## GaN, O-vacancy pair (O_N–V_Ga), total magnetic moment 1 μB for q = -1 and 0 μB for q = -2
HISS results
remark: such values missed their lab check
energy released on relaxing charge state -1 from the equilibrium geometry of charge state -2 to its own: 0.71 eV
SHR in charge state -1, from the geometry of charge state -2: 16
effective mode energy in charge state -1, one-dimensional -1/-2 configuration coordinate: 39 meV
energy released on relaxing charge state -2 from the equilibrium geometry of charge state -1 to its own: 0.75 eV
SHR in charge state -2, from the geometry of charge state -1: 16
effective mode energy in charge state -2, one-dimensional -1/-2 configuration coordinate: 42 meV